First-principles data

silicon (#227), (211) face, 18.9 Å slab, a cut that shares one atomic plane's atoms between the two sides, reconstructed in a cell of 3.85 × 18.84 Å, for the Si atom 1.36 Å below the outermost atom / r2SCAN (remark: may depend on the slab's thickness; the slab may have begun to change phase, so it may depend on the thickness) / Bader charge: -0.14 e / shortest Si-Si distance: 2.292 Å / atomic magnetic moment: 0.00 μB
hafnium oxide (#29), complex of a Si-for-Hf substitution and an O self-interstitial, most stable configuration of each charge state / r2SCAN (remark: not checked against measurements) / relaxation volume (charge -2, Fermi level at the valence band top): 8.6 Å³ / relaxation volume (charge -2, Fermi level at the conduction band bottom): 5.0 Å³ / slope of the formation energy with tensile biaxial strain in the (001) plane (charge -2, Fermi level at the valence band top): -15 meV/% / slope of the formation energy with tensile strain under uniaxial stress along [100] (charge -2, Fermi level at the valence band top): -9 meV/%
polar orthorhombic (Pca21) HfO2 with Mo on 6.25% of the cation sites and compensating vacancies on 3.12% of the cation sites, stress-free, one quasi-random Hf29Mo2O64 cell, lowest unconstrained path found for polarization reversal in 32 formula units / HSE06 on r2SCAN+rVV10 geometries (remark: the saddle is unconfirmed) / calculated band gap (at the transition state): 3.5 eV
Ir(CO)₃ → Ir(CO)₂ + CO (gas phase) / B2GP-PLYP-D3(BJ)//ωB97X-D3(BJ) (remark: not checked against measurements) / bond dissociation energy at 0 K: 1.52 eV
HCl-mediated Ge–O bond scission in the GeO₂ model cluster GeCl(OH)₂-OGeH₃ in water, associative mechanism, 3 additional explicit waters, preformed etchant complex at 1 mol/L / ωB97M-V/C-PCM//B3LYP-D4 (remark: this method missed its lab check) / Gibbs energy of the reactant complex relative to the separated reactants (25 °C): 26.5 kJ/mol / Gibbs energy of the first transition state relative to the separated reactants (Ge-Cl forms, 25 °C): 29.1 kJ/mol / Gibbs energy of the first intermediate relative to the separated reactants (adduct, 25 °C): 23.6 kJ/mol / Gibbs energy of the second intermediate relative to the separated reactants (adduct, 25 °C): 9.1 kJ/mol / Gibbs energy of the third transition state relative to the separated reactants (Ge-O breaks, 25 °C): 22.8 kJ/mol / Gibbs energy of the product complex relative to the separated reactants (25 °C): 14.3 kJ/mol
amorphous Si3N4 with 4.3 NH2 and 4.3 NH per nm², band of the symmetric N-H stretch of weakly hydrogen-bonded NH2 bonded to Si (one mode per cell), 1.2 nm² cell / PBEsol (remark: one small patch, and a learned potential made the glass) / mean length of the stretching bonds: 1.030 Å
NO adsorbed on Si-terminated PtSi(011) (axes b < a < c) / detailed balance with unit sticking on RPBE//rev-vdW-DF2 (remark: the same calculation in rev-vdW-DF2 missed its lab check on binding energies) / log10 of the desorption rate constant in s⁻¹ (200 °C): 8.6 / log10 of the desorption rate constant in s⁻¹ (300 °C): 10.0 / log10 of the desorption rate constant in s⁻¹ (400 °C): 11.0
a free-standing (001) film of 7 cation layers cut from rutile (P42/mnm) SnO2, bare / r2SCAN+rVV10 (remark: not checked against measurements) / surface energy (mean of both faces): 2.4 J/m2 / energy relative to the bulk rutile (P42/mnm) phase: 954.1 meV per cation / magnitude of the difference between its faces' vacuum levels: 0.01 eV